Calculations on BaMg2F6 (P4/mmm) with r2SCAN yield a shear modulus G of 29 GPa and an elastic modulus of 77 GPa.

Calculations on Be3P2 (I-42d) with r2SCAN yield a shear modulus G of 78 GPa and an elastic modulus of 182 GPa.

Calculations on Mo₃Te₄ (R-3) with r2SCAN yield a shear modulus G of 15 GPa and an elastic modulus of 39 GPa.

With r2SCAN, we obtain for Mn₄NiZnB₄ (Pmm2) a shear modulus G of 141 GPa and an elastic modulus of 337 GPa.

Calculations on NaIr₂Si₂ (I4/mmm) (non-spin-polarized) with r2SCAN yield a shear modulus G of 65 GPa and an elastic modulus of 169 GPa.

Calculations on NaPbLaO₄ (Pmc2₁) with r2SCAN yield a shear modulus G of 38 GPa and an elastic modulus of 101 GPa.

With PBE, we obtain for Be₅Al₃B₄ (P-43m) a shear modulus G of 132 GPa and an elastic modulus of 303 GPa.

With r2SCAN, we obtain for MoMnP2 (P63/mmc) a shear modulus G of 113 GPa and an elastic modulus of 270 GPa.

With r2SCAN+rVV10, we obtain for zincblende copper(I) chloride a shear modulus G of 8 GPa and an elastic modulus of 23 GPa. Experimentally, CuCl (F-43m) has a shear modulus of 8.78 GPa (zincblende, Hill average from single-crystal stiffnesses, ultrasonic pulse) and a Young's modulus of 24.8 GPa.

With r2SCAN, we obtain for Zr3Cd (P4/mmm) a shear modulus G of 39 GPa and an elastic modulus of 102 GPa.

With r2SCAN, we obtain for Pt₈In₂Al (P4/mmm) a shear modulus G of 61 GPa and an elastic modulus of 166 GPa.

Calculations on Pd4AuIn6 (P4/mmm) with PBE yield a shear modulus G of 22.1 GPa and an elastic modulus of 61 GPa.

Calculations on Li2IrSi3 (P63/mmc) with r2SCAN yield a shear modulus G of 77 GPa and an elastic modulus of 192 GPa.

Calculations on PbCdF₄ (P4/mmm) with r2SCAN yield a shear modulus G of 26 GPa and an elastic modulus of 72 GPa.

Calculations on CaFe2O4-type magnesium aluminate with r2SCAN yield a shear modulus G of 133 GPa and an elastic modulus of 331 GPa. Measurements on MgAl2O4 (cubic, Fd-3m) find a shear modulus of 108.5 GPa. Measurements on MgAl2O4 (spinel, Fd-3m) find a Young's modulus of 238 GPa (ceramic, 5% porosity).

With r2SCAN, we obtain for MnPt₂Zn (P4/mmm) a shear modulus G of 71.3 GPa and an elastic modulus of 190 GPa.